Computed values

Task: estimate the r²SCAN+rVV10 result for HfSe4Br2Cl4 (P-1).
Answer: valence-band separation Ev1 − Ev2 0.03 eV

Task: estimate the DFT (r2SCAN) result for NaAlOS (Pmc2₁, no. 26).
Answer: valence-band separation Ev1 − Ev2 0.00 eV

Q: What does DFT (r2SCAN) give for A-type Pr₂O₃?
A: The valence-band separation Ev1 − Ev2 is 0.18 eV.

Task: estimate the r²SCAN+rVV10 result for BiSbTeSe₂ (R3m, no. 160).
Answer: valence-band separation Ev1 − Ev2 1.06 eV

Task: estimate the r²SCAN+rVV10 result for Fr₄HfTe₄ (I4̄2m, no. 121).
Answer: valence-band separation Ev1 − Ev2 0.00 eV

Task: estimate the DFT (r2SCAN) result for Hf₂O(AsO₄)₂ (C2/m, no. 12).
Answer: valence-band separation Ev1 − Ev2 0.00 eV

Task: estimate the DFT (r2SCAN) result for BaSiN2 (Pnma).
Answer: valence-band separation Ev1 − Ev2 0.00 eV

Task: estimate the DFT (r2SCAN) result for SnPO₄ (C2/m, no. 12).
Answer: valence-band separation Ev1 − Ev2 0.78 eV